DFT results

Calculations on the C-Al pair (C_i–Al_Si) in diamond cubic Si (charge 0, spin 1/2, about C2v symmetry, nucleus: Si with 4 Si at 2.36 to 2.37 Å, 4.95 Å from the atom with the most spin, mean of 4 alike) with DD-PBE0 on HSE06 geometries (remark: the isotropic part lacks core polarization) yield a ²⁹Si isotropic hf coupling (Axx + Ayy + Azz)/3 of -5.45 MHz and a silicon-29 dipolar hyperfine coupling constant (A∥ − A_iso)/2 of -0.26 MHz.